Calculated properties

ordered CdSe0.2Te0.8 in Imm2
functional: Stillinger-Weber (force field)
frequency of the lowest Γ-point optical mode (negative values denote imaginary frequencies): 46.69 1/cm

AsLiRh2 in Fm-3m
functional: DFT (r2SCAN)
frequency of the lowest Γ-point optical mode (negative values denote imaginary frequencies): 163.3 1/cm

ordered HgS0.5Se0.5 in P3m1, in the unit cell of Cd2SSe
functional: DFT (PBEsol)
frequency of the lowest Γ-point optical mode (negative values denote imaginary frequencies): 17.98 1/cm

O3PbZr in P4mm, -2.25% (001) biaxial strain, out-of-plane dimension fixed
functional: PET-MAD-S 1.6 (machine-learned potential)
frequency of the lowest Γ-point optical mode (negative values denote imaginary frequencies): -47.66 1/cm

GaInNSb in R3m
functional: PW91
frequency of the lowest Γ-point optical mode (negative values denote imaginary frequencies): 58.00 1/cm

O4SiTi in F-43m
functional: DFT (PBEsol)
frequency of the lowest Γ-point optical mode (negative values denote imaginary frequencies): 20.81 1/cm

ferroelectric orthorhombic HfO2, [100] axis strained uniaxially by +2.4%
functional: DFT (PBEsol)
frequency of the lowest Γ-point optical mode (negative values denote imaginary frequencies): 118.0 1/cm

P2Th in P4/nmm
functional: MACE-MPA-0 (machine-learned potential)
frequency of the lowest Γ-point optical mode (negative values denote imaginary frequencies): -259.1 1/cm

ordered Si0.5Sn0.5 in R-3m
functional: PET-OMat-S (machine-learned potential)
frequency of the lowest Γ-point optical mode (negative values denote imaginary frequencies): 51.24 1/cm

Ga2AlAs2Sb in P3m1
functional: DFT (PBEsol)
frequency of the lowest Γ-point optical mode (negative values denote imaginary frequencies): 46.01 1/cm

hcp Hf
functional: PET-OMAD-S (machine-learned potential)
frequency of the lowest Γ-point optical mode (negative values denote imaginary frequencies): 76.43 1/cm

HfO8Si2Zr in I-4m2, external pressure of 3 GPa
functional: MACE-MPA-0 (machine-learned potential)
frequency of the lowest Γ-point optical mode (negative values denote imaginary frequencies): 139.4 1/cm

Na3O4P in I-42m, in the unit cell of Na3VO4
functional: DFT-LDA
frequency of the lowest Γ-point optical mode (negative values denote imaginary frequencies): 134.6 1/cm

CdO4Se in Cmcm
functional: CHGNet 0.3.0 (machine-learned potential)
frequency of the lowest Γ-point optical mode (negative values denote imaginary frequencies): -38.96 1/cm

TaTiC2 in P4/mmm
functional: PET-OMat-S (machine-learned potential)
frequency of the lowest Γ-point optical mode (negative values denote imaginary frequencies): 234.6 1/cm

WGa4 in Immm
functional: MACE-MPA-0 (machine-learned potential)
remark: doubtful: it relaxed to a cell whose proportions differ from the given one's by over 8%
frequency of the lowest Γ-point optical mode (negative values denote imaginary frequencies): -45.70 1/cm